First-principles data

Task: estimate the transition-state theory on ωB97M-V//r²SCAN+rVV10 result for the reaction O-[C3H9Si]* + Hf(NO3)4 → O-Hf(NO3)3* + [C3H9Si]NO3 at a full inhibitor layer of (dimethylamino)trimethylsilane (bound by SiMe3(NMe2) + H* → SiC3H9* + C2H7N; 2.8 per nm²) on amorphous SiO2 surface with an OH density of 4.1 nm⁻² (cell footprint 1.45 nm², gas pressure set to 10 Pa) (remark: not checked against measurements; one patch of a glass that a learned potential made; the slab has a lower form; with estimated vibrations).
Answer: activation energy for reaction out of the adsorbed state from the Arrhenius equation at 250 °C 1.77 eV, log10(k/s⁻¹) from the adsorbed state at 250 °C -5.5, log10 of the back-reaction rate constant in s⁻¹ at 250 °C 5.5 and lg of the reactive collision probability at the surface at 250 °C -16.7